First-principles data

formula  space group  system  functional  calculated Eg (direct) [eV]  measured
zinc blende beryllium selenide  -  -  r²SCAN  5.018  smallest direct gap 5.5 eV (zincblende, direct gap at zone centre)
GeSiO4  C2  -1.5% axial strain in the [001] direction  HSE06@PBE  6.228  -
lead(II) titanate (PbTiO3)  P4mm  +1.2% biaxial strain parallel to (100)  HSE06  3.288  -
GaScYN3  P3m1  -  B3LYP  3.428  -